Na₂Hg₂CSe (P6̄m2, No. 187) / LDA / enthalpy of formation: 0.50 eV atom⁻¹
Ta2Si3C5 (P3m1) / SCAN / density of electronic states g(E) within roughly 0.2 eV on either side of the Fermi level: 0.259 states/eV per atom
InGa2Al3N6 (Cm) / MACE-MPA-0 (machine-learned potential) / cell volume per atom: 11.7 Å3/atom
GaIn3O6 (Pm), +1% uniaxial strain along [100] / PBEsol / E_strained − E_unstrained: 0.550 meV per atom / stress along the uniaxial loading direction (positive for tension): 1.532 GPa
tetragonal WO₃ (P4/ncc, No. 130), under 2 GPa pressure / vdW-DF-C09 / theoretical direct gap Eg,dir: 1.175 eV [experiment: WO3 (P21/c) at ambient pressure: smallest direct gap = 3.5 eV (direct optical gap, photoelectrochemical)]
GaAlN₂ (P3m1, No. 156) / PBEsol / density: 4.743 g/cc / average nearest-neighbor distance: 1.910 Å / lattice parameter a: 3.147 Å / cell length c: 15.28 Å / ⟨d⟩ from the Ga site to its 4 NNs: 1.938 Å
NaSnSb (P63mc) / r2SCAN / isotropic shear modulus μ (Hill approximation): 15.60 GPa / VRH-averaged elastic modulus E: 38.98 GPa / single-crystal elastic constant C11: 59.95 GPa / single-crystal elastic constant C12: 15.80 GPa / single-crystal elastic constant C13: 16.05 GPa
SiO₂ (P6₂22, No. 180) / HSE06@PBE / theoretical bandgap: 7.45 eV [experiment: SiO2 (phase not stated): band gap = 9.0 eV (indirect)]
SrAg₅ (P6/mmm, No. 191) / PBEsol / enthalpy of formation: -0.18 eV atom⁻¹
ScSiGeNbO₈ (I4̄m2, No. 119) / LDA / single-crystal elastic constant C13: 157.2 GPa / single-crystal elastic constant C33: 475.8 GPa / single-crystal elastic constant C44: 99.07 GPa / Poisson's ratio (Hill): 0.312 / longitudinal wave velocity of the polycrystalline aggregate: 8.657 km s⁻¹ / transverse elastic wave velocity in the polycrystal: 4.522 km s⁻¹
CsInHf2O6 (P4/mmm), at 3 GPa / PBE / lowest q = 0 optical phonon frequency ν_opt (minus sign if imaginary): -165.7 1/cm
PbAl2SnO6 (P-3m1) / PBE / cell volume per atom: 12.5 Å3/atom
Y₂AlBN₄ (Cm, No. 8), under 5 GPa pressure / PBE / theoretical direct gap Eg,dir: 2.194 eV
MgGeN₂ (P3m1, No. 156) / PBE (remark: without LO-TO splitting) / highest Γ-point phonon frequency: 809 1/cm
AgCuAu (I4mm, No. 107) / PBEsol / density: 13.61 g/cc / average nearest-neighbor distance: 2.659 Å / lattice parameter a: 2.839 Å / cell length c: 11.16 Å / ⟨d⟩ from the Au site to its 14 NNs: 2.919 Å
Ti₃SiSe₈ (C2/m, No. 12) / PBEsol / ⟨d⟩ from the Se site to its 3 NNs: 2.514 Å
CuFeV₂O₇ (C2, No. 5), (010) in-plane biaxial strain of +2.4% / PBEsol / density of electronic states g(E) within roughly 0.4 eV on either side of the Fermi level: 0.453 states/eV per atom / spin polarisation in the vicinity of the Fermi level: -58.44 % / largest single-site spin moment (m_max): 3.795 μ_B / E_strained − E_unstrained: 5.023 meV per atom / average of the two in-plane principal stresses (tension taken as positive): 3.132 GPa
HfSi₄Ge₅ (I4̄m2, No. 119) / PBEsol (remark: doubtful: it includes the strain energy of another functional's geometry) / enthalpy of formation: 0.18 eV atom⁻¹
Zn3GaAlO6 (R3m), -1.5% uniaxial strain along [0001] / SevenNet-0 (machine-learned potential) / E_strained − E_unstrained: 1.725 meV per atom / stress along the uniaxial loading direction (positive for tension): -3.246 GPa
Cd₃SeTe₂ (Imm2, No. 44) / PBE+D3(BJ) / harmonic average of the effective mass of holes over crystal directions: 0.148 m₀
Zr3W3Al2C4 (P3m1) / PET-OMat-S (machine-learned potential) / lowest q = 0 optical phonon frequency ν_opt (minus sign if imaginary): 52.59 1/cm
cotunnite-type SrH2 (Pnma) / RPBE / effective mass of electrons: 0.64 m₀
rutile TiO2 (P42/mnm), +2.4% uniaxial strain along [001], other dimensions held / Buckingham (force field) / E_strained − E_unstrained: 7.755 meV per atom / stress along the uniaxial loading direction (positive for tension): 10.00 GPa
MgTiO₃ (C2/m, No. 12), ε_biax = +3% in the (001) plane, all other strains zero / r2SCAN / average nearest-neighbor distance: 1.922 Å / shortest O–X distance (X in the first shell): 1.777 Å / longest O–neighbour distance in the first coordination sphere: 2.441 Å